First-principles data

Cd1 Hg1 Se4 Zn2 (P3m1), P3m1-type order, 10% pairs of dissimilar atoms by Stillinger-Weber (force field) -> energy per atom referenced to the P3m1-ordered phase with 20% unlike pairs 0.023 meV atom⁻¹
Cd4 S1 Se1 Te2 (P3m1), P3m1-type order, 10% pairs of dissimilar atoms by PBE -> energy per atom referenced to the P3m1-ordered phase with 20% unlike pairs -0.730 meV atom⁻¹
MgZn4O5 (P63mc) by PBE (remark: doubtful: it includes the strain energy of another functional's geometry) -> energy per atom referenced to the P3m1-ordered phase with 20% unlike pairs 0.365 meV atom⁻¹
CdHgZn2S4 (P3m1), P3m1 order with 40% unlike pairs by r2SCAN -> energy per atom referenced to the P3m1-ordered phase with 20% unlike pairs 0.267 meV atom⁻¹
Janus SnSSe, P3m1-type order, 50% pairs of dissimilar atoms by rev-vdW-DF2 -> energy per atom referenced to the P3m1-ordered phase with 20% unlike pairs 2.370 meV atom⁻¹
In4PAs2Sb (P3m1), P3m1 order with 40% unlike pairs by r2SCAN -> energy per atom referenced to the P3m1-ordered phase with 20% unlike pairs -0.135 meV atom⁻¹
Cd2 Hg3 Te6 Zn1 (P3m1), P3m1-type order, 10% pairs of dissimilar atoms by rSCAN (remark: doubtful: it includes the strain energy of another functional's geometry) -> energy per atom referenced to the P3m1-ordered phase with 20% unlike pairs 0.391 meV atom⁻¹
Hg4 S2 Se1 Te1 (P3m1), P3m1-type order, 10% pairs of dissimilar atoms by PBE+D3 -> energy per atom referenced to the P3m1-ordered phase with 20% unlike pairs -0.081 meV atom⁻¹
Hf2 S1 Se1 Te2 (P3m1), P3m1-type order, 30% pairs of dissimilar atoms by optB88-vdW (remark: doubtful: it includes the strain energy of another functional's geometry) -> energy per atom referenced to the P3m1-ordered phase with 20% unlike pairs 6.703 meV atom⁻¹
S2 Se1 Te1 Zn4 (P3m1), P3m1-type order, 10% pairs of dissimilar atoms by Stillinger-Weber (force field) -> energy per atom referenced to the P3m1-ordered phase with 20% unlike pairs -0.009 meV atom⁻¹
Cd2HgZnTe4 (P3m1), P3m1 order with 30% unlike pairs by LAK (remark: doubtful: it includes the strain energy of another functional's geometry) -> energy per atom referenced to the P3m1-ordered phase with 20% unlike pairs 0.424 meV atom⁻¹
Bi1 Ga1 Ge2 Te5 (P3m1), P3m1-type order, 30% pairs of dissimilar atoms by LDA (remark: doubtful: it includes the strain energy of another functional's geometry) -> energy per atom referenced to the P3m1-ordered phase with 20% unlike pairs 3.201 meV atom⁻¹
Al1 Ga1 In2 N4 (P3m1), P3m1-type order, 30% pairs of dissimilar atoms by PBEsol -> energy per atom referenced to the P3m1-ordered phase with 20% unlike pairs -2.071 meV atom⁻¹
As1 Bi1 Ge2 Te5 (P3m1), P3m1-type order, 30% pairs of dissimilar atoms by LAK (remark: doubtful: it includes the strain energy of another functional's geometry) -> energy per atom referenced to the P3m1-ordered phase with 20% unlike pairs -4.378 meV atom⁻¹
Cd2 Hg1 S4 Zn1 (P3m1), P3m1-type order, 40% pairs of dissimilar atoms by Stillinger-Weber (force field) -> energy per atom referenced to the P3m1-ordered phase with 20% unlike pairs 1.173 meV atom⁻¹
C4 Mo1 Si2 W1 (P3m1), P3m1-type order, 10% pairs of dissimilar atoms by SevenNet-l3i5 (machine-learned potential) -> energy per atom referenced to the P3m1-ordered phase with 20% unlike pairs -13.31 meV atom⁻¹
Cd1 Mg1 S4 Zn2 (P3m1), P3m1-type order, 10% pairs of dissimilar atoms by PBEsol -> energy per atom referenced to the P3m1-ordered phase with 20% unlike pairs 1.123 meV atom⁻¹
Cd1 Mg2 O4 Zn1 (P3m1), P3m1-type order, 30% pairs of dissimilar atoms by r2SCAN -> energy per atom referenced to the P3m1-ordered phase with 20% unlike pairs 3.587 meV atom⁻¹
Ge2SbGaTe5 (P3m1), P3m1 order with 10% unlike pairs by LDA (remark: doubtful: it includes the strain energy of another functional's geometry) -> energy per atom referenced to the P3m1-ordered phase with 20% unlike pairs 10.01 meV atom⁻¹
Cd2 Hg1 Te6 Zn3 (P3m1), P3m1-type order, 10% pairs of dissimilar atoms by Stillinger-Weber (force field) -> energy per atom referenced to the P3m1-ordered phase with 20% unlike pairs 0.003 meV atom⁻¹
Ga1 In1 N4 Sc2 (P3m1), P3m1-type order, 30% pairs of dissimilar atoms by MACE-MPA-0 (machine-learned potential) -> energy per atom referenced to the P3m1-ordered phase with 20% unlike pairs -4.929 meV atom⁻¹
YGe2SbTe5 (P3m1), P3m1 order with 10% unlike pairs by PBE (remark: doubtful: it includes the strain energy of another functional's geometry) -> energy per atom referenced to the P3m1-ordered phase with 20% unlike pairs 63.33 meV atom⁻¹
As1 Sb1 Si2 Te5 (P3m1), P3m1-type order, 30% pairs of dissimilar atoms by MACE-MPA-0 (machine-learned potential) (remark: doubtful: it includes the strain energy of another functional's geometry) -> energy per atom referenced to the P3m1-ordered phase with 20% unlike pairs -5.513 meV atom⁻¹
B1 Ga2 In1 P4 (P3m1), P3m1-type order, 10% pairs of dissimilar atoms by PBEsol (remark: doubtful: it includes the strain energy of another functional's geometry) -> energy per atom referenced to the P3m1-ordered phase with 20% unlike pairs -0.797 meV atom⁻¹